First-principles data

Si2GeC [I212121]
functional: GGA-PBEsol
average bond length from C to its 4 closest atoms: 1.980 Å

B₄C [Cm]
functional: GGA-PBEsol
average bond length from C to its 4 closest atoms: 1.614 Å